Computed values

DFT (r2SCAN) predicts that Sr2FeNiO6 (space group Fm-3m) has a density of states within about 0.4 eV of the Fermi level of 0.473 states/eV per atom and a largest spin moment on one atom of 2.899 μB.
hybrid DFT (HSE06) predicts that a (11-20)-oriented Al1 Co1 Ir2 surface (space group P3m1) (slab thickness = 4.1 Å) has a density of states within about 0.2 eV of the Fermi level of 0.373 states/eV per atom, a spin polarisation near the Fermi level of 32.30 % and a largest spin moment on one atom of 2.143 μB.